Simulation summary

Calculations on BaLi2P2 (I4/mmm, tetragonal) with PET-OMAD-S (machine-learned potential) yield a formation energy of -0.88 eV/atom.